crystal & space group & system & functional & remark & result \\
\hline
La2NiCuGe4 & Amm2 & - & SevenNet-0 (machine-learned potential) & - & cell volume per atom 20 Å³ per atom \\
Rh4CuAl3 & Pmmm & - & r2SCAN meta-GGA & - & DOS near E$_F$ (about ±0.2 eV) 0.407 states/eV per atom \\
Ir$_2$Ti$_4$Si$_3$Ge & Amm2 & - & N12 & - & formation energy per atom -1.0 eV per atom \\
AuBa & Pnma & - & WC & doubtful: it includes the strain energy of another functional's geometry & formation energy per atom -0.7 eV per atom \\
AuMn$_3$N & P$\bar{4}$m2 & - & PBEsol+SOC & doubtful: the average over energy may be far from the value at the Fermi level itself, and can even change the other way & DOS near E$_F$ (about ±0.4 eV) 0.908 states/eV per atom \\
SnRhHfLi & F$\bar{4}$3m & - & M06-SX & doubtful & CBM effective mass 1.99 mₑ \\
ZnAgPS$_2$O$_2$ & C2 & - & WC & - & computed direct band gap 2.636 eV \\
Ni2CuGa & P4/mmm & - & DFT (PBEsol) & - & formation energy per atom -0.3 eV per atom \\
Co4Ga & I4/m & -1.2% biaxial strain in the (001) plane & PBEsol+DMFT & - & largest long-lived d-shell local moment in the paramagnetic state 0.559 μ_B; largest instantaneous d-shell moment m$_{inst}$ 1.525 μ_B; quasiparticle mass renormalisation 1.936 \\
PbFe$_5$ & P4/mmm & spins alternating (110) planes & vdW-DF & - & DOS near E$_F$ (about ±0.4 eV) 1.341 states/eV per atom; largest atomic spin magnetic moment 2.147 μ_B \\
Ti$_2$MgB$_6$ & P6/mmm & - & PET-OMat-S (machine-learned potential) & - & cell volume per atom 9 Å³ per atom \\
PbGe$_2$SSe$_2$ & Imm2 & at 4 GPa & LAK & - & cell volume per atom 25 Å³ per atom \\